First-principles data

We ran HSE06@PBE on CaHBO3 (P21/c) (+2% biaxial strain in the (001) plane, other dimensions held) and found that its calculated bandgap energy is 6.49 eV.
When CdPb3O4 (P4mm) (keeping the CdSn3O4 lattice) is calculated with PBE+D3(BJ), the harmonic mean of the directional hole effective masses is 0.896 m0.
We ran DFT-PBEsol on TiRh (Pm-3m) (on the lattice of MnRh) and found that its average nearest-neighbor distance ⟨dNN⟩ is 2.587 angstrom and its mean distance between the titanium site and the 8 closest atoms is 2.587 angstrom.
When MoZrN2 (P4/mmm) is calculated with DFT-PBEsol, the electronic density of states near the Fermi level (within about 0.2 eV) is 0.611 states/eV per atom and the Fermi velocity averaged over the Fermi surface is 5.076 10⁵ m/s.
We ran r²SCAN+rVV10 on B2 MgAg (Pm-3m) and found that its single-crystal elastic constant C44 is 57.17 GPa, its Hill-averaged Poisson ratio is 0.302, its longitudinal wave speed cL in a polycrystal is 4.391 km s⁻¹, its shear sound speed (polycrystalline) is 2.339 km s⁻¹ and its Debye temperature from elastic constants is 298.2 K. In the lab, it shows a C44 of 48 GPa (B2, single crystal, 298 K).
We ran PBE+rVV10L on Mn2CuAl (Pmmm) (+1.5% [010]/[100] shear strain) and found that its calculated bandgap energy is 0.00 eV.
When WMoO6 (P4mm) (at 3 GPa) is calculated with DFT-PBEsol, the cell volume per atom is 13.7 A^3/atom.
When RuCoSi4 (R-3m) (P = 5 GPa) is calculated with SCAN, the electronic density of states near the Fermi level (within about 0.2 eV) is 0.320 states/eV per atom.